Simulation summary

DFT (r2SCAN) gives YZrCu2Ga2 (P-6m2, No. 187) a magnetic moment of 0.1 μ_B/atom.
r2SCAN+rVV10 gives Sr2Pd3Bi4 (I4/mmm, No. 139) an average QTAIM atomic volume of Sr of 19.9 Å³, an average QTAIM atomic volume of Pd of 23.2 Å³ and an average QTAIM atomic volume of Bi of 32.0 Å³.